Calculated properties

- 1T-titanium disulphide (P$\bar{3}$m1): r2SCAN, intrinsic part, bands filled at 300 K unconventional spin Hall conductivity (r²SCAN, spin polarisation along the spin flow) 2 ħ/e S/cm, spin-Hall conductivity (SHC) at the r²SCAN level 2 ħ/e S/cm